Relaxed structures from a DFT study of the gas-phase oxidative addition Ir(EtCp)(CO) + Si2H6 → Ir(EtCp)(SiH3)2(CO)

They can include metastable forms and fragments. Learned potentials proposed many of the starting structures.

A free molecule (8 C, 15 H, 1 Ir, 1 O and 2 Si atoms, singlet), relaxed in ωB97X-D3(BJ):
27
pbc="F F F"
Ir 0.566 0.807 0.113
C -2.672 -1.084 -1.218
H -3.074 -1.882 -1.859
H -2.131 -0.371 -1.859
H -3.528 -0.56 -0.764
C -1.745 -1.666 -0.154
H -0.956 -2.273 -0.627
H -2.308 -2.357 0.498
C -1.095 -0.632 0.726
C 0.087 -0.828 1.531
H 0.669 -1.747 1.584
C 0.305 0.357 2.313
H 1.11 0.508 3.03
C -0.691 1.305 1.958
H -0.796 2.309 2.367
C -1.549 0.695 0.976
H -2.416 1.167 0.516
C 0.685 2.229 -1.063
O 0.769 3.102 -1.805
Si 1.258 -0.561 -1.665
H 2.485 -0.107 -2.38
H 0.201 -0.71 -2.71
H 1.542 -1.941 -1.172
Si 2.898 1.023 0.351
H 3.234 1.643 1.669
H 3.549 1.869 -0.686
H 3.602 -0.294 0.329

The products' complex (8 C, 15 H, 1 Ir, 1 O and 2 Si atoms, triplet), relaxed in ωB97X-D3(BJ):
27
pbc="F F F"
Ir 0.657 0.697 -0.081
C -3.01 -0.467 -0.52
H -3.55 0.303 0.054
H -2.445 0.04 -1.317
H -3.763 -1.119 -0.988
C -2.076 -1.282 0.372
H -1.607 -2.089 -0.211
H -2.653 -1.778 1.173
C -0.989 -0.475 1.024
C 0.309 -0.977 1.415
H 0.673 -1.988 1.234
C 1.007 0.052 2.107
H 2.006 -0.023 2.533
C 0.165 1.206 2.129
H 0.414 2.169 2.576
C -1.061 0.878 1.473
H -1.904 1.553 1.332
C -0.189 1.757 -1.566
O 0.16 2.654 -2.234
Si 1.044 -0.825 -1.839
H 1.283 -0.215 -3.171
H -0.181 -1.67 -1.962
H 2.168 -1.772 -1.578
Si 2.978 0.782 -0.462
H 3.36 2.158 -0.014
H 3.732 -0.192 0.376
H 3.474 0.622 -1.856
